Calculated properties

We ran GGA-PBEsol on tetragonal Cu2PS4 [I-42m] and found that its bulk elastic modulus is 47 GPa. When monoclinic Sr4TeSI2 [P2/m] is calculated with PET-OMat-S (machine-learned potential), the bulk elastic modulus is 25 GPa. When tetragonal Y4HfRu [P4/mmm] is calculated with HSE, the bulk elastic modulus is 54 GPa. We ran GGA-PBEsol on tetragonal Ta3Ru [P4/mmm] and found that its bulk elastic modulus is 245 GPa.